| Compound | Symmetry | Theory | Largest lasting moment of a d shell in the paramagnet [μB] | Largest instantaneous moment of a d shell [μB] | Mass enhancement of the quasiparticles |
|---|---|---|---|---|---|
| FeMo5Ge2 | P-4m2 | PBEsol+DMFT | 1.085 | 2.077 | 1.681 |